First-principles data

reaction Co(iPr-amd)2* → Co(CH3CH(CH3)NC(CH3)NC(CH3)CH3)(iPr-amd)* + H* on Co/Si-terminated CoSi(100) precovered with 20.5 Co per nm², 1.56 nm² cell, iPr-amd: N,N'-diisopropylacetamidinate by optB88-vdW//rev-vdW-DF2 (remark: the same calculation in rev-vdW-DF2 missed its lab check on clean surfaces' barriers) => activation barrier from the adsorbed reactant 0.87 eV, energy of the transition state relative to the gas-phase reactant -4.21 eV, energy of the transition state less that on the clean surface, both relative to the gas -0.61 eV
the reaction CH3OH* → CH3O* + H* on Ru(0001) precovered with 9.8 CO per nm², 1.02 nm² cell by RPBE//rev-vdW-DF2 (remark: the barrier may be too high, as the path starts above the reactants' lowest state) => activation barrier from the adsorbed reactant 1.12 eV, reverse activation barrier from the separately adsorbed products 1.29 eV, energy of the transition state less that on the clean surface, both relative to the gas 0.48 eV
the reaction Mo(C6H6)2* → Mo(cyclo[CCHCHCHCHCH])(C6H6)* + H* on Si-terminated tetragonal MoSi2(112) precovered with 1.2 C6H6 per nm², 1.65 nm² cell by optB88-vdW//rev-vdW-DF2 (remark: the same calculation in rev-vdW-DF2 missed its lab check on clean surfaces' barriers; an adsorbed state may be short-lived) => activation barrier from the adsorbed reactant 1.20 eV
dissociation of adsorbed ScCl$_{3}$ into adsorbed ScCl$_{2}$ and Cl on CH$_{3}$-precovered Al/Sc-terminated Al$_{3}$Sc(111) (8.6 CH$_{3}$/nm²), cell cross-section 1.16 nm^2 by r²SCAN+rVV10//rev-vdW-DF2 (remark: the same calculation in rev-vdW-DF2 missed its lab check on clean surfaces' barriers; the layer rearranges into a higher form than its reference, and a lower one may exist; only an estimate, as no saddle converged) => activation barrier from the adsorbed reactant 1.62 eV
H-transfer step from adsorbed CH$_{3}$CHCH to the Rh(100) surface, CH$_{3}$CHCH* → CH$_{2}$CHCH* + H* by RPBE//rev-vdW-DF2 => activation barrier from the adsorbed reactant 0.44 eV
reaction Si$_{3}$H$_{8}$* → SiH$_{3}$SiH$_{2}$SiH$_{2}$* + H* on Si-terminated IrSi(011) (axes b < a < c) precovered with 8.9 Cl per nm², cell cross-section 1.57 nm^2 by RPBE//rev-vdW-DF2 (remark: the saddle has no imaginary mode on a rigid slab; DFT didn't follow the whole path; the reactant is unbound in this method, so this means little) => activation barrier from the adsorbed reactant 1.16 eV
H$_{2}$(ads) → 2 H(ads) on Ir(211) with 14.6 preadsorbed F atoms per nm², cell cross-section 1.09 nm^2 by r²SCAN+rVV10//rev-vdW-DF2 (remark: the same calculation in rev-vdW-DF2 missed its lab check on clean surfaces' barriers; the layer has a lower arrangement that the search missed; the layer rearranges into a higher form than its reference, and a lower one may exist; getting through the layer probably has a higher barrier; the top lies below the separated reactants or products) => activation barrier from the adsorbed reactant -0.15 eV, energy of the transition state relative to the gas-phase reactant -0.21 eV
reaction Zr(C2H4)CpCl2* → ZrCpCl2* + C2H4* on Al-terminated D023-ZrAl3(110) by RPBE//rev-vdW-DF2 => activation barrier from the adsorbed reactant 0.01 eV
*MoO$_{2}$I$_{2}$ → *MoO$_{2}$I + *I on NH*-precovered Mo(110), 10.7 NH* nm⁻², cell cross-section 1.12 nm^2 by optB88-vdW//rev-vdW-DF2 (remark: the same calculation in rev-vdW-DF2 missed its lab check on clean surfaces' barriers; the layer rearranges into a higher form than its reference, and a lower one may exist) => activation barrier from the adsorbed reactant 0.99 eV, energy of the transition state relative to the gas-phase reactant -2.01 eV, energy of the transition state less that on the clean surface, both relative to the gas 3.84 eV
H-transfer step from adsorbed Pt(CH$_{2}$CHCH$_{2}$) to the Pt(111) surface, Pt(CH$_{2}$CHCH$_{2}$)* → Pt(CH$_{2}$CCH$_{2}$)* + H* by r²SCAN+rVV10//rev-vdW-DF2 (remark: the same calculation in rev-vdW-DF2 missed its lab check) => activation barrier from the adsorbed reactant 1.04 eV
reaction Ni(CH3C(O)CHC(CH2)O)(acac)* → Ni(acac)* + CH3C(O)CHC(CH2)O* on Al-terminated NiAl(100), acac: acetylacetonate by rev-vdW-DF2 (remark: this method missed its lab check; the barrier may be far too high, as the path may not begin at the reactant's lowest pose) => activation barrier from the adsorbed reactant 0.77 eV
CH$_{2}$CH* → CH$_{2}$* + CH* on the Si-terminated HfSi(210) surface (b < c < a) by RPBE//rev-vdW-DF2 => activation barrier from the adsorbed reactant 1.73 eV
decomposition of chemisorbed or physisorbed HfH(NH)F to surface-bound HfH(NH) and F on Hf/N-terminated HfN(100) by rev-vdW-DF2 (remark: this method missed its lab check) => activation barrier from the adsorbed reactant 1.29 eV
decomposition of CHC* to C2* + H* on Ru/Si-terminated RuSi(110) in the CsCl structure type, preloaded with 14.4 Si/nm², cell cross-section 0.97 nm^2 by rev-vdW-DF2 (remark: this method missed its lab check on clean surfaces' barriers; an adsorbed state may be short-lived; the barrier may be too high, as the path starts above the reactants' lowest state; the surface itself rearranges) => activation barrier from the adsorbed reactant 2.01 eV
C54-TiSi$_{2}$(111) surface step Ti(CH$_{3}$)Cl$_{3}$(a) → Ti(CH$_{3}$)Cl$_{2}$(a) + Cl(a) (Si-terminated, 8.8 CH$_{3}$/nm² preadsorbed), cell cross-section 1.36 nm^2 by rev-vdW-DF2 (remark: this method missed its lab check on clean surfaces' barriers; the surface itself rearranges; an adsorbed state may be short-lived; it may split as it lands; the barrier may be too high, as the path starts above the reactants' lowest state; the layer rearranges into a higher form than its reference, and a lower one may exist; may include a further rebuilding of the surface) => activation barrier from the adsorbed reactant 2.00 eV
surface step SiCl$_{2}$OC(CH$_{3}$)(CHC(CH$_{3}$)(O))* → acac* + SiCl$_{2}$* on the Co/Si-terminated CoSi$_{2}$(110) surface, acac: acetylacetonate by r²SCAN+rVV10//rev-vdW-DF2 (remark: the same calculation in rev-vdW-DF2 missed its lab check) => activation barrier from the adsorbed reactant 0.54 eV
dissociation of Rh(CH$_{2}$CHCH$_{2}$)(CO)$_{2}$* into Rh(CO)$_{2}$* and CH$_{2}$CHCH$_{2}$* on the Al/Rh-terminated RhAl(110) surface precovered with 15.8 Rh atoms per nm², cell cross-section 1.01 nm^2 by rev-vdW-DF2 (remark: this method missed its lab check on clean surfaces' barriers; it may split as it lands; the saddle is mainly another motion than the bond's breaking) => activation barrier from the adsorbed reactant 1.33 eV
the reaction Si3H8* → SiH3SiHSiH3* + H* on Ni/Si-terminated NiSi(111) precovered with 2.6 PF3 per nm², 1.16 nm² cell by RPBE//rev-vdW-DF2 (remark: an adsorbed state may be short-lived; the reactant is unbound in this method, so this means little) => activation barrier from the adsorbed reactant 0.58 eV
the reaction Pt(PF3)* → Pt* + PF3* on Si-terminated PtSi(011) (axes b < a < c) precovered with 10.1 Si per nm², 1.58 nm² cell by RPBE//rev-vdW-DF2 (remark: the saddle has no imaginary mode on a rigid slab) => activation barrier from the adsorbed reactant 1.29 eV
SiH$_{2}$Cl$_{2}$* dissociation to SiH$_{2}$Cl* + Cl* on the (111) face of Si-terminated NiSi$_{2}$ carrying 7.8 CO per nm², cell cross-section 1.15 nm^2 by RPBE//rev-vdW-DF2 (remark: the surface itself rearranges; the layer rearranges into a lower form than its reference; an adsorbed state may be short-lived; the layer has a lower arrangement that the search missed; counts from the reactant's rearranged layer; the top may be too high, as its layer is in a higher form than the reactant's; the layer is metastable; the reactant is unbound in this method, so this means little) => activation barrier from the adsorbed reactant 0.78 eV
the reaction AlH3(N(CH3)3)* → AlH3* + N(CH3)3* on Al-terminated RuAl(100) precovered with 1.9 dmbd per nm², 1.61 nm² cell, dmbd: 2,3-dimethylbutadiene by rev-vdW-DF2 (remark: this method missed its lab check on clean surfaces' barriers; only an estimate, as no saddle converged) => activation barrier from the adsorbed reactant 1.05 eV, energy of the transition state relative to the gas-phase reactant -0.99 eV
splitting of the cyclic adsorbate CH(O)CHCHCHCHCH into adsorbed C$_{6}$H$_{6}$ and one oxygen adatom on the (110) face of tungsten by r²SCAN+rVV10//rev-vdW-DF2 (remark: the same calculation in rev-vdW-DF2 missed its lab check) => activation barrier from the adsorbed reactant 0.26 eV
the reaction Al(N(CH3)2)(acac)* → Al(N(CH3)2)* + acac* on Al/Cu-terminated η2-CuAl(001) (axes b < c < a), acac: acetylacetonate by rev-vdW-DF2 (remark: this method missed its lab check) => activation barrier from the adsorbed reactant 1.69 eV
reaction Cu(P(CH3)3)(Cp)* → Cu(P(CH3)3)* + (Cp)* on Al-terminated θ-CuAl2(001) precovered with 16.4 H per nm², cell cross-section 1.83 nm^2 by RPBE//rev-vdW-DF2 (remark: the surface itself rearranges; the layer rearranges into a higher form than its reference, and a lower one may exist; the saddle has no imaginary mode on a rigid slab; may include a further rebuilding of the surface; the reactant is unbound in this method, so this means little; the top lies below the separated reactants or products) => activation barrier from the adsorbed reactant -0.50 eV